Computed values

Crystal	Space group	Method	∂Eg/∂p [meV/GPa]	Calculated volume deformation potential of the band gap aV [eV]	Calculated rate of change of the minimum vertical gap with the natural logarithm of volume [eV]	Modulus of hydrostatic compression [GPa]
Cd4BeS5	I-4	DFT (r2SCAN)	42.6	-2.83	-2.83	66.3